Calculated properties

Calculations on Al7InO12 (Pm) with PBEsol yield an E_f of -2.65 eV atom⁻¹.
Calculations on Ru2IrAg (Pmmm) with optB88-vdW yield an E_f of 0.37 eV atom⁻¹.
With HSE06, we obtain for Ti2GeO (R3m) an E_f of -1.37 eV atom⁻¹.
Calculations on Cd3Sn2Te5 (C2/m) with r2SCAN yield an E_f of -0.35 eV atom⁻¹.
With vdW-DF-cx, we obtain for Cs2ThSnS4 (P2/m) (remark: doubtful: it includes the strain energy of another functional's geometry) an E_f of -1.50 eV atom⁻¹.
Calculations on AlHgSBr (P3m1) with r2SCAN+D3(BJ) yield an E_f of -0.97 eV atom⁻¹.
With SCAN, we obtain for MoReTaP3 (Cm) (remark: doubtful: it includes the strain energy of another functional's geometry) an E_f of -0.56 eV atom⁻¹.
Calculations on Sn6S5Se (P-3m1) with WC (remark: doubtful: it includes the strain energy of another functional's geometry) yield an E_f of -0.46 eV atom⁻¹.
Calculations on Cu2Y3 (Cmmm) with PET-OMAD-S (machine-learned potential) yield an E_f of -0.18 eV atom⁻¹.
With LDA, we obtain for PbCa2SrTeSe3 (Pm) an E_f of -1.59 eV atom⁻¹.
Calculations on Ga3In3As2Sb4 (Pmm2) with HSE06 (remark: doubtful: it includes the strain energy of another functional's geometry) yield an E_f of -0.26 eV atom⁻¹.
Calculations on SnNaAs (R3m) with r2SCAN yield an E_f of -0.42 eV atom⁻¹.
With SevenNet-l3i5 (machine-learned potential), we obtain for In2Pt3Zr2 (R-3m) an E_f of -0.80 eV atom⁻¹.
Calculations on Li2Ca2SeTeF2 (P4mm) with LDA yield an E_f of -2.46 eV atom⁻¹.
With HSE06, we obtain for PbZnLi2O4 (I-42m) an E_f of -1.48 eV atom⁻¹.
With HSE06, we obtain for MgTiNi2 (Fm-3m) an E_f of -0.25 eV atom⁻¹.
With LDA, we obtain for ordered PbSe0.5S0.25Te0.25 (Cmmm) an E_f of -0.50 eV atom⁻¹.
With SevenNet-l3i5 (machine-learned potential), we obtain for FeIr4 (R-3m) an E_f of 0.04 eV atom⁻¹.
With LDA, we obtain for Ag8Pt (I4/mmm) an E_f of -0.01 eV atom⁻¹.
With r2SCAN+D3(BJ)+SOC, we obtain for SnGaRh6Ca2Ge2 (P-6m2) an E_f of -0.68 eV atom⁻¹.
With r2SCAN+D3(BJ), we obtain for InBr2Cl (C2) an E_f of -1.30 eV atom⁻¹.
With r2SCAN, we obtain for Nb2HfCN2 (Immm) an E_f of -1.24 eV atom⁻¹.
Calculations on LaYTe2N6 (Amm2) with r2SCAN yield an E_f of -0.05 eV atom⁻¹.
Calculations on TiAs2O6Cl2 (P-3) with r2SCAN+D3(BJ) yield an E_f of -1.73 eV atom⁻¹.